DFT results

Compound	System	Method	Remark	Zn 1s binding energy shift in the initial-state approximation, relative to the Zn mean in the pristine film [eV]	Zn 1s binding energy shift in the initial-state approximation, relative to the same atom without the defect [eV]
amorphous Ga-Zn oxide (Ga:Zn = 1:5)	Zn atom (bonded to 4 O; 2.61 Å from the defect) at interstitial H (charge +1; as a hydroxyl; nearest metals Ga at 2.5 Å, Zn at 2.6 Å, Zn at 2.9 Å, Zn at 2.9 Å and Zn at 3.0 Å)	r2SCAN	not checked against measurements; a learned potential made the glass; without the cell's charged background, about 0.2 eV higher per unit of positive charge; with the core hole its sign may differ	0.49	0.26
non-crystalline In-Zn oxide of metal composition In:Zn = 1:5	Zn atom (bonded to 4 O; 3.90 Å from the defect) at interstitial H (charge -1; as a hydroxyl; nearest metals Zn at 2.4 Å, Zn at 2.4 Å, Zn at 2.7 Å, Zn at 2.7 Å and Zn at 3.0 Å)	r2SCAN	not checked against measurements; a learned potential made the glass; it may ionize in a larger cell; metals trap two of the electrons, and in HSE06 such forms are almost never as stable as charge +1; includes a lasting rearrangement of the glass; without the cell's charged background, about 0.2 eV higher per unit of positive charge; with the core hole its sign may differ	-0.22	0.04